DFT results

Compound & Space group & Functional & Result \\
\hline
monoclinic PdZrO$_3$ & P2$_1$ & r2SCAN & volumetric mass density 6.92 g/cc; energy above the convex hull of competing phases 68 meV per atom; cohesive energy 6.07 eV/atom \\
orthorhombic MoMnSb$_2$ & Pmc2$_1$ & r2SCAN+rVV10 & formation enthalpy -0.02 eV/atom \\
tetragonal ordered CdSn$_{0.5}$Si$_{0.5}$P$_2$ & I-4 & GW (G₀W₀@HSE06) & computed bandgap energy 2.12 eV \\
γ-In$_2$Se$_3$ & - & HSE06+D3 & total magnetic moment per atom 0.00 μB per atom \\
hexagonal ThVC$_2$ & P6$_3$/mmc & r2SCAN & bulk modulus B$_0$ 198 GPa \\
orthorhombic Sr$_2$CaH$_6$ & Pnma & HSE06 & computed direct band gap 4.11 eV \\
monoclinic Ba$_2$YBiO$_6$ & C2/m & r2SCAN+rVV10 & total magnetic moment per atom 0.00 μB per atom \\
orthorhombic GaTiSbO$_6$ & Fdd2 & r2SCAN+rVV10 & total magnetic moment per atom 0.00 μB per atom \\
tetragonal LiSrCuGeSe$_4$ & I-4 & r2SCAN+rVV10 & V/N 23.5 Å³ per atom \\
orthorhombic CrSnF$_7$ & C222$_1$ & r2SCAN+U+rVV10 & volumetric mass density 4.66 g/cc; energy above the convex hull of competing phases 23 meV per atom \\
rhombohedral Sr$_2$Fe$_5$Pt$_{12}$ & R-3m & r2SCAN & maximum local magnetic moment 3.30 μ_B; volume magnetization μ$_{0M}$ 0.71 T; absolute spin polarisation at the Fermi level 58 %; energy change from FM to the most stable non-FM ordering 27 meV per magnetic atom \\
rhombohedral WMoO$_3$ & R-3 & r2SCAN+U & volumetric mass density 9.07 g/cc; energy above the convex hull of competing phases 168 meV per atom \\